First-principles data

Task: estimate the r2SCAN meta-GGA result for 193Ir Mössbauer spectroscopy of Ca3IrCu (space group Pmmn, orthorhombic).
Answer: quadrupole splitting (Ir) 1.89 mm/s, field gradient Vzz (Ir) 11.9 ×10²¹ V/m² and field gradient's asymmetry (Ir) 0.44

Q: What does r²SCAN+U give for Rb6PuO6 (space group R-3, rhombohedral)?
A: The calculated band gap with spin-orbit coupling is 1.80 eV.

Q: What does r²SCAN+rVV10 with HSE06 band edges give for P63/mmc AuSn(10-11) on Pnma LaAsTe(101) (remark: this method failed a lab check: a barrier's change between two metals on one substrate)?
A: The hole barrier is 0.30 eV.

Q: What does r2SCAN meta-GGA give for Sr2Ir(OH)8 (space group P21/c, monoclinic)?
A: The sizes of spin moments (with spin-orbit coupling, Ir) is 0.36 μB and the net spin moment (with spin-orbit coupling) is 0.44 μB per formula unit.

Q: What does r²SCAN+SOC give for Zr4Fe2Ga5 (space group P2/m)?
A: The orbital moments (spins along b, Fe) is 0.049 μB and the orbital moments (spins along [1 0 0.21], Fe) is 0.046 μB.

Task: estimate the r²SCAN+SOC result for Cr2Ni9Pd (space group P4/mmm, tetragonal).
Answer: orbital moments (spins along c, Cr) 0.005 μB, orbital moments (spins along c, Pd) 0.029 μB, orbital moments (spins along a, Cr) 0.006 μB and orbital moments (spins along a, Pd) 0.028 μB

Task: estimate the r2SCAN meta-GGA result for CaAuZn2Al (space group Imm2, orthorhombic).
Answer: field gradient Vzz (Au) -10.3 ×10²¹ V/m² and field gradient's asymmetry (Au) 0.36

Q: What does HSE06 hybrid DFT give for Al vacancy in Al2(CN2)3 (space group R-3c)?
A: The transition level above valence band (-1/-3) is 1.89 eV and the transition level below conduction band (-1/-3) is 2.28 eV.